DFT results

We ran PBE0 on HfZrCl8 [P2] (remark: doubtful: it includes the strain energy of another functional's geometry) and found that its energy of mixing from HfCl4 and ZrCl4 in the P2/c structure is -0.110 meV/atom.